First-principles data

c-C(CH3)CH2CH2CH2CH2/Pt(111) by rev-vdW-DF2 => nearest surface Pt distance from adsorbate C 2.15 Å, length of the longest C-C bond within the adsorbed species 1.55 Å